Simulation summary

formula	symmetry	theory	heat of formation [eV per atom]
NiInHfTe3	P21/m	r²SCAN+rVV10	-0.54
cubic Co16Ge7Nb6	Fm-3m	r²SCAN	-0.21